Calculated properties

Within r²SCAN+rVV10, a Cl atom (in Cl4Hf; bonded to Hf; accepting an H bond from N; one of 3 alike) of reacted HfCl4 (turned into Cl4FHf (with F from the slab, on F and Ga)) on GaN(10-10), with one F on each top Ga and one H on each top N (adsorption density 1.01 nm⁻²) (remark: other products may be lower) is found to have a bond length Cl-Hf of 2.41 Å, a hydrogen-bond length from H to its acceptor (accepted from N) of 2.49 Å and a height above the adsorbate-free surface's top heavy atom of 1.7 Å.